{"formula": "TaIrSi", "sg": "Pnma, No. 62", "xc": "r2SCAN", "net spin moment [μB per atom]": 0.00}
{"formula": "MnIr4Ga3", "sg": "R-3m, No. 166", "xc": "r2SCAN", "calculated density [g/cm^3]": 15.47, "E_coh [eV atom⁻¹]": 5.53, "D(EF) [per eV per atom]": 0.176}
{"formula": "HgNb2O6", "sg": "Pbcn", "xc": "r2SCAN+rVV10", "shear modulus G [GPa]": 41, "Young's modulus [GPa]": 113}
{"formula": "BaCO3", "sg": "P-6c2, No. 188", "expt.": "BaCO3 (witherite, Pnma): formation enthalpy = -1218.8 kJ/mol (298.15 K)", "xc": "r2SCAN", "formation energy per atom [eV atom⁻¹]": -2.29}
{"formula": "V3CoNi2Si3", "sg": "Amm2, No. 38", "xc": "r2SCAN", "formation energy per atom [eV atom⁻¹]": -0.58}
{"formula": "AgTiO2", "sg": "P6_3/mmc, No. 194", "xc": "r2SCAN+U", "net spin moment [μB per atom]": 0.00}
{"formula": "AgSiTe2", "sg": "P2_1/c, No. 14", "xc": "r2SCAN+rVV10", "formation energy per atom [eV atom⁻¹]": -0.08}
{"formula": "cubic BaCl2", "sg": "Fm-3m, No. 225", "expt.": "BaCl2 (Pnma): formation enthalpy = -855 kJ/mol, or -2.954 eV/atom (298 K)", "xc": "r2SCAN+rVV10", "formation energy per atom [eV atom⁻¹]": -3.01}